With DFT (LDA), we obtain for monoclinic Ag2CdGeSe3Te (Cm, monoclinic) (under biaxial strain of +0.8% in the (010) plane) a volume of 26.4 Å³ per atom.
With DFT-PBEsol, we obtain for orthorhombic Hf2TaVC4 (Cmmm, orthorhombic) a bulk modulus B_0 of 278 GPa.
Calculations on rhombohedral Zr4Pt3NiGe4 (R3m, rhombohedral) with DFT-r2SCAN yield a computed energy band gap of 0.98 eV.
Calculations on rhombohedral Al7P3As3Sb (R3m, rhombohedral) with DFT-PBEsol (remark: without LO-TO splitting) yield a highest optical phonon frequency at Γ of 453 cm-1.
Calculations on hexagonal Hf6NiGe2 (P-62m, hexagonal) (uniaxial [0001] strain of -1%) with DFT-HSE06 yield a computed energy band gap of 0.00 eV.
With DFT-HSE06, we obtain for orthorhombic Sc4As3Se (Cmmm, orthorhombic) a heat of formation of -1.70 eV/atom.
Calculations on tetragonal Zn4OTe2S (P-42m, tetragonal) with DFT-HSE06 (remark: doubtful: it includes the strain energy of another functional's geometry) yield an excess enthalpy over a mechanical mixture of P-43m Zn4OS3 and P-43m Zn4OTe3 of 44.30 meV per atom.
With DFT-r2SCAN, we obtain for rhombohedral Cd3Zn4Se7 (R3, rhombohedral) a harmonic mean of the directional hole effective masses of 0.261 mₑ.
With DFT-HSE06, we obtain for La2AsTe (P4/mmm) (on the lattice of La2AsSe) (remark: without LO-TO splitting) a highest optical phonon frequency at Γ of 206 cm-1.
With DFT-PBEsol, we obtain for monoclinic LuWN3 (P21/m, monoclinic) a CBM effective mass of 0.43 mₑ.
Calculations on τ-MnAl (P4/mmm) (+1% uniaxial strain along [100]) with DFT-PBEsol (remark: without LO-TO splitting) yield a highest optical phonon frequency at Γ of 343 cm-1.
With DFT-HSE06, we obtain for rhombohedral Ba3NiO4 (R-3c, rhombohedral) (+2.4% axial strain along [11-20] at fixed cross-section) a total magnetic moment per atom of 0.25 μ_B/atom.